compound  system  method  remark  result
amorphous InGaZnO4 with a low mass density of 5.53 g cm⁻³  In atom (bonded to 6 O at 2.05 to 2.42 Å), pristine, quenched model 8  r2SCAN meta-GGA  such values missed their lab check, which had only other elements; a learned potential made the glass  C_Q (e²qQ/h) of ¹¹⁵In -204 MHz; asymmetry parameter η of the electric field gradient tensor 0.72
amorphous In-Ga-O with In:Ga = 3:1  In atom (bonded to 5 O; 2.88 Å from the defect) at interstitial H (charge +1; as a hydroxyl; nearest metals In at 2.8 Å, Ga at 2.9 Å, In at 2.9 Å, In at 3.1 Å and In at 3.1 Å)  LAK on r2SCAN geometries  such values missed their lab check, which had only other elements; a learned potential made the glass; includes a lasting rearrangement of the glass  C_Q (e²qQ/h) of ¹¹⁵In 196 MHz
amorphous In-Ga-Zn oxide (In:Ga:Zn = 2:2:1)  In atom (bonded to 5 O at 2.08 to 2.17 Å), defect-free, quenched sample 6  HSE06 on r2SCAN geometries  such values missed their lab check, which had only other elements; a learned potential made the glass  C_Q (e²qQ/h) of ¹¹⁵In 188 MHz
amorphous indium gallium zinc oxide with an atomic ratio of In:Ga:Zn = 2:1:1  In atom (bonded to 6 O; to 5 O without the defect; 3.94 Å from the defect) at an O vacancy (charge +2; the missing O was bonded to 1 In, 1 Ga and 2 Zn; nearest metals Zn at 1.9 Å, In at 2.4 Å, Zn at 2.8 Å, Ga at 2.8 Å and Ga at 3.6 Å)  LAK on r2SCAN geometries  such values missed their lab check, which had only other elements; a learned potential made the glass; includes a lasting rearrangement of the glass; the sign means little, as η is near 1  C_Q (e²qQ/h) of ¹¹⁵In 223 MHz